Simulation summary

Q: What does r2SCAN meta-GGA give for wurtzite Al0.83Sc0.17N with Y on 4.17% of the cation sites (stress-free, one quasi-random Al38Sc8Y2N48 cell, lowest unconstrained path found for polarization reversal in 48 formula units) (remark: not checked against measurements)?
A: The ferroelectric switching barrier is 70.5 meV per formula unit.

Q: What does HSE06 on r²SCAN+rVV10 geometries give for polar orthorhombic (Pca21) Hf0.5Zr0.5O2 with Mg on 3.12% of the cation sites and compensating vacancies on 1.56% of the O sites (stress-free, one quasi-random Zr16Hf15MgO63 cell, uniform polarization reversal with oxygen crossing the cation planes, through Pbcm) (remark: not checked against measurements)?
A: The ferroelectric switching barrier is 171.5 meV per formula unit.